Calculated properties

Q: What does r²SCAN+U give for CsCuO [Pnma, #62]?
A: The density is 4.65 g/cm³ and the energy above competing phases is -60 meV/atom.

Task: estimate the r²SCAN+D4 result for GeSiTe3 [R3m, #160].
Answer: density 5.81 g/cm³, energy above competing phases 86 meV/atom and states at Fermi level 0.28 per eV per atom

Task: estimate the r²SCAN+U result for Mg2P2O7 [Fdd2, #43] (spin-paired calculation).
Answer: density 3.09 g/cm³
When Mg2P2O7 (monoclinic, P21/c) is measured, the density is 3.06 g/cm³.

Q: What does r²SCAN+rVV10 give for Ba2InSbSe5 [Cmc21, #36]?
A: The density is 5.59 g/cm³, the energy above competing phases is -11 meV/atom and the cohesive energy is 4.00 eV/atom.
In experiments on Ba2InSbSe5 (orthorhombic), the density is 5.65 g/cm³ (153 K, calculated from X-ray cell).

Q: What does r²SCAN give for PtSiS [P213, #198]?
A: The density is 8.65 g/cm³ and the energy above competing phases is 37 meV/atom.

Task: estimate the r²SCAN result for Lu6RhN4 [I4/mmm, #139].
Answer: density 11.77 g/cm³, energy above competing phases 34 meV/atom, cohesive energy 6.27 eV/atom and states at Fermi level 0.21 per eV per atom

Q: What does r²SCAN+rVV10 give for LiW2O4I2Br3 [C2/c, #15]?
A: The density is 5.48 g/cm³, the energy above competing phases is 30 meV/atom and the cohesive energy is 4.57 eV/atom.

Task: estimate the r²SCAN+rVV10 result for MgHf3S6 [C2/m].
Answer: density 6.27 g/cm³, energy above competing phases 49 meV/atom, cohesive energy 5.76 eV/atom and states at Fermi level 0.36 per eV per atom

Q: What does r²SCAN+rVV10 give for SnSbTe [P3m1, #156]?
A: The density is 6.40 g/cm³, the energy above competing phases is 17 meV/atom and the cohesive energy is 3.09 eV/atom.

Q: What does r²SCAN give for Na2YScSe4 [R-3m, #166]?
A: The density is 4.24 g/cm³, the energy above competing phases is 11 meV/atom and the cohesive energy is 4.46 eV/atom.

Q: What does revTPSS give for Ag2ZnSiTe4 [I-42m]?
A: The density is 5.74 g/cm³.

Task: estimate the r²SCAN result for Zr5C4O [R-3m, #166].
Answer: density 6.67 g/cm³, energy above competing phases 49 meV/atom, cohesive energy 7.57 eV/atom and states at Fermi level 0.30 per eV per atom

Q: What does r²SCAN give for MgZn4Be3Te8 [P1, #1]?
A: The density is 5.17 g/cm³, the energy above competing phases is 22 meV/atom and the cohesive energy is 2.89 eV/atom.

Task: estimate the r²SCAN result for ordered HfSn0.5Ge0.5O4 [I-42m, #121].
Answer: density 8.67 g/cm³ and cohesive energy 6.30 eV/atom

Task: estimate the vdW-DF-cx result for YSbO3 [R-3, #148].
Answer: density 4.83 g/cm³ and energy above competing phases 154 meV/atom

Task: estimate the r²SCAN result for sodalite-type Mg4P6N12S.
Answer: density 2.83 g/cm³, energy above competing phases -99 meV/atom and cohesive energy 4.82 eV/atom